DFT-r2SCAN run on cubic NbMnSb in F-43m finished: magnetic moment per atom = 0.33 Bohr magnetons per atom
DFT-r2SCAN run on rhombohedral LuSc2Pt4In in R3m finished: magnetic moment per atom = 0.00 Bohr magnetons per atom